Calculated properties

According to r²SCAN, a (103)-oriented AgAlSi2As2P2 surface in #81 (remark: may be polar) has a surface energy of 0.76 J/m^2.